Simulation summary

Formula; System; Functional; Remark; κ_lat perpendicular to c at 300 K [W/m·K]; κL ∥ c at 300 K [W/m·K]
4H-SiC; substitutional tin on the carbon site, 4H, hexagonal C site, charge state +1, 1 unpaired electron, defect concentration 1×10²⁰ cm⁻³, free-carrier scattering neglected; PBEsol (partly with r2SCAN force constants) + T-matrix and Boltzmann transport; "the same calculation in r2SCAN missed its lab check on dopants that give free carriers; the defect's scattering is probably a little low; leaves out scattering by the defect's spin or reorientation; rough, as its electronic state depends on the k-points; sensitive to a small gap between the defect's levels"; 117; 113